First-principles data

[r2SCAN] Ag2PSe4 [I-42m]: net magnetic moment μ = 0.00 μB per atom
[r2SCAN+rVV10] NbAgS2 [P6_3mc, #186]: net magnetic moment μ = 0.00 μB per atom